Simulation summary

## AlN (space group Fm-3m)
PBEsol results
density: 4.083 g/cm³
average nearest-neighbor distance ⟨d$_{NN}$⟩: 2.027 Å
length of lattice vector a: 4.055 Å
mean Al-site bond distance (CN = 6): 2.027 Å
lab value: a = 4.045 Å (rock-salt (B1), X-ray powder diffraction); AlN (phase not stated): density = 3.26 g/cm³ (298 K, hexagonal)

## B3AlN2As2 (space group P3m1)
MACE-MPA-0 (machine-learned potential) results
single-crystal elastic constant C11: 130.7 GPa
single-crystal elastic constant C12: 217.9 GPa
single-crystal elastic constant C13: 112.5 GPa
single-crystal elastic constant C33: 357.4 GPa
single-crystal elastic constant C44: 46.31 GPa

## CaLa$_2$Cu$_2$O$_6$ (space group I4/mmm, No. 139)
SevenNet-0 (machine-learned potential) results
V/N: 13.1 Å^3/atom

## SnZrS$_2$Te$_2$, nanosheet
WC results
remark: doubtful
work function: 4.99 eV